Computed values

Formula	System	Theory	Remark	Activation energy from the adsorbed reactant [eV]	Activation energy of the reverse reaction from the separately adsorbed products [eV]
CH3OH(ad) → CH2OH(ad) + H(ad) on Cp/Ru(0001) (Cp precoverage 1.9 × 10¹⁴ cm⁻²)	cell cross-section 1.59 nm^2	rev-vdW-DF2	this method missed its lab check on clean surfaces' barriers	0.70	0.91